When a nitrogen-on-selenium substitution in CuBSe$_{2}$ (Pna2$_{1}$) (position 4a, x/a = 0.06, y/b = 0.6, z/c = 0.66) is calculated with HSE06, the (0/-1) thermodynamic transition level above the valence band edge is 0.07 eV and the (0/-1) thermodynamic transition level below the conduction band edge is 2.54 eV.

We ran r2SCAN with HSE06 band edges on a manganese-on-copper substitution in CaCuSF (P4/nmm) and found that its (+1/0) thermodynamic transition level above the valence band edge is 2.29 eV, its (+1/0) thermodynamic transition level below the conduction band edge is 0.61 eV, its (0/-1) thermodynamic transition level above the valence band edge is 2.73 eV and its (0/-1) thermodynamic transition level below the conduction band edge is 0.16 eV.

When an oxygen vacancy defect in Mg$_{2}$B$_{2}$O$_{5}$ (dimagnesium diborate) (P$\bar{1}$) (atomic position 2i: 0.06, 0.86, 0.3) is calculated with HSE06, the (+2/0) thermodynamic transition level above the valence band edge is 2.99 eV, the (+2/0) thermodynamic transition level below the conduction band edge is 4.18 eV, the (0/-1) thermodynamic transition level above the valence band edge is 5.86 eV, the (0/-1) thermodynamic transition level below the conduction band edge is 1.31 eV, the (-1/-2) thermodynamic transition level above the valence band edge is 6.18 eV and the (-1/-2) thermodynamic transition level below the conduction band edge is 1.00 eV.

We ran r2SCAN with HSE06 band edges on As vacancy in Al5As3S3 (Pmm2) (site 1c at 0.5 0 0.26) (remark: further charges may be stable) and found that its (+3/+1) thermodynamic transition level above the valence band edge is 0.04 eV, its (+3/+1) thermodynamic transition level below the conduction band edge is 2.27 eV, its (+1/-1) thermodynamic transition level above the valence band edge is 1.10 eV and its (+1/-1) thermodynamic transition level below the conduction band edge is 1.20 eV.

We ran HSE06 on an indium-on-cadmium substitution in ordered Cd$_{0.8}$Zn$_{0.2}$S (R3m) (position 3a, x/a = 0, y/b = 0, z/c = 0.4) and found that its (+1/0) thermodynamic transition level above the valence band edge is 2.17 eV and its (+1/0) thermodynamic transition level below the conduction band edge is 0.03 eV.

When a zinc vacancy defect in ordered Cd$_{0.5}$Zn$_{0.5}$Te (Cm) (position 2a, x/a = 0.49, y/b = 0, z/c = 0.49) is calculated with r2SCAN+rVV10 with HSE06 band edges, the (+2/0) thermodynamic transition level above the valence band edge is 0.01 eV, the (+2/0) thermodynamic transition level below the conduction band edge is 1.83 eV, the (-1/-2) thermodynamic transition level above the valence band edge is 0.62 eV and the (-1/-2) thermodynamic transition level below the conduction band edge is 1.22 eV.

We ran HSE06 on Ga on Zr's site next to Sr on Zr's site in monoclinic ZrO2 (P21/c) (remark: the host may rearrange around Ga_Zr–Sr_Zr(-1)) and found that its (-1/-3) thermodynamic transition level above the valence band edge is 1.94 eV and its (-1/-3) thermodynamic transition level below the conduction band edge is 3.27 eV.

We ran DD-RSH-CAM on Nb on W's site in Ca3WO6 (P21/c) (remark: further charges may be stable) and found that its (+1/-1) thermodynamic transition level above the valence band edge is 2.20 eV and its (+1/-1) thermodynamic transition level below the conduction band edge is 3.98 eV.

We ran HSE06 on a nitrogen-on-selenium substitution in Cu$_{2}$CdSiSeS$_{3}$ (Cm) (remark: further charges may be stable) and found that its (0/-1) thermodynamic transition level above the valence band edge is 0.50 eV and its (0/-1) thermodynamic transition level below the conduction band edge is 1.59 eV.

When Mn on Pm's site in Cs3Pr2PmS6 (C2/m) is calculated with r2SCAN+rVV10 with HSE06 band edges (remark: 4f levels left out), the (+3/+1) thermodynamic transition level above the valence band edge is 0.31 eV, the (+3/+1) thermodynamic transition level below the conduction band edge is 2.69 eV, the (+1/0) thermodynamic transition level above the valence band edge is 1.06 eV, the (+1/0) thermodynamic transition level below the conduction band edge is 1.95 eV, the (0/-1) thermodynamic transition level above the valence band edge is 1.36 eV and the (0/-1) thermodynamic transition level below the conduction band edge is 1.64 eV.

We ran DD-RSH-CAM on a selenium-on-molybdenum antisite defect in MoSeS (molybdenum sulfoselenide) (P$\bar{6}$m2) (position 1a, x/a = 0, y/b = 0, z/c = 0) (remark: further charges may be stable) and found that its (0/-1) thermodynamic transition level above the valence band edge is 0.67 eV and its (0/-1) thermodynamic transition level below the conduction band edge is 0.34 eV.

When a fluorine-on-oxygen substitution in delafossite copper(I) gallium oxide is calculated with r2SCAN with HSE06 band edges, the (+1/0) thermodynamic transition level above the valence band edge is 2.38 eV and the (+1/0) thermodynamic transition level below the conduction band edge is 0.07 eV.